DFT results

HSE06 run on hexagonal W7MoSe16 (#187), selenium on the molybdenum site (Se_Mo) finished: charge-state transition level (+/0) referenced to the VBM = 0.08 eV, charge-state transition level (+/0) under the CBM = 1.40 eV, charge-state transition level (0/-) referenced to the VBM = 0.94 eV, charge-state transition level (0/-) under the CBM = 0.54 eV
DD-RSH-CAM run on monoclinic palladous nitrate (Pd(NO3)2) (#14), vacant oxygen site (Va_O), 4e (0.33, 0.19, 0.96) finished: charge-state transition level (0/-) referenced to the VBM = 4.76 eV, charge-state transition level (0/-) under the CBM = 1.24 eV
HSE06 run on gallium mononitride (GaN), substitutional carbon on the nitrogen site neighboring substitutional calcium on the gallium site (C_N–Ca_Ga) finished: charge-state transition level (2+/-) referenced to the VBM = 0.82 eV, charge-state transition level (2+/-) under the CBM = 2.38 eV, charge-state transition level (-/2-) referenced to the VBM = 2.72 eV, charge-state transition level (-/2-) under the CBM = 0.48 eV
r2SCAN+rVV10 with HSE06 band edges run on orthorhombic KNaTe (#62), substitutional antimony on the tellurium site (Sb_Te) finished: charge-state transition level (+/0) referenced to the VBM = 0.40 eV, charge-state transition level (+/0) under the CBM = 2.50 eV, charge-state transition level (0/-) referenced to the VBM = 1.47 eV, charge-state transition level (0/-) under the CBM = 1.43 eV